Computed values

Q: What does HISS give for monoclinic Pt₂WCr (space group C2/m, monoclinic) (remark: doubtful)?
A: The volume is 15.0 Å³ per atom.

Q: What does MACE-MPA-0 (machine-learned potential) give for cubic Cu₄YIn (space group F-43m, cubic)?
A: The volume is 15.9 Å³ per atom.

Task: estimate the MS0 result for tetragonal AuNb₂Ta₃ (space group P4/mmm, tetragonal).
Answer: volume 17.5 Å³ per atom

Task: estimate the MS0 result for orthorhombic Hf₂MgCaO₆ (space group Imm2, orthorhombic).
Answer: volume 12.1 Å³ per atom

Q: What does DFT-r2SCAN give for cubic Li₆PO₅I (space group F-43m, cubic)?
A: The volume is 11.4 Å³ per atom.

Q: What does Stillinger-Weber (force field) give for rhombohedral Zn₄Cd₃Se₇ (space group R3m, rhombohedral) (biaxial ε∥ = +1%, (0001) plane)?
A: The volume is 25.1 Å³ per atom.

Task: estimate the DFT-r2SCAN result for trigonal AgYSeS (space group P3m1, trigonal) ((1+1) SL).
Answer: volume 24.7 Å³ per atom

Q: What does DFT-PBEsol give for tetragonal YMgNO (space group P4/mmm, tetragonal)?
A: The volume is 12.5 Å³ per atom.